Simulation summary

When a Zn_Pt center (site 3 of 4) in AuPd2Pt9 (P4/mmm, no. 123) (1 out of 36) is calculated with HISS, the density of states within about 0.4 eV of the Fermi level is 0.843 states/eV per atom.
We ran PBEsol on a (010) film of ScAlO3 (about 8 Å thick (on the ordered crystal's own axes)) and found that its lattice constant a is 5.155 Å, its lattice constant b is 7.438 Å, its mean distance to the nearest neighbour is 1.825 Å and its height between the outermost atoms is 6.601 Å.
When a neutral Vac_La center in La2Mg3Ba (P4/mmm, no. 123) (24-atom simulation cell) is calculated with r²SCAN, the mean outward shift of the defect site's first shell of neighbours is -0.114 Å and the largest shift of a host atom is 0.647 Å.
When a nanosheet of Mo2STe3 (C2/m, no. 12) (4 ML) is calculated with HSE06, the ionization energy is 4.68 eV.
We ran PBEsol on a neutral Ga_Y center in Ga4Ni3IrY2 (P-4m2, no. 115) (30-atom host supercell, chemical potentials taken from the elemental phases) and found that its formation energy is 2.99 eV.
We ran PBEsol on Bi3Te2Se2(001) surface (C2/m, no. 12) (14.8 Å thick) and found that its surface energy is 0.20 J/m2.
When GaMnGe (I4/mmm, no. 139) is calculated with MACE-MPA-0 (machine-learned potential), the lowest optical phonon at the zone centre (negative if imaginary) is 97.75 cm⁻¹.
When RuCs2Cl6(110) surface (Fm-3m, no. 225) (10.7 Å thick) is calculated with HISS, the largest spin moment on one atom is 1.652 μB.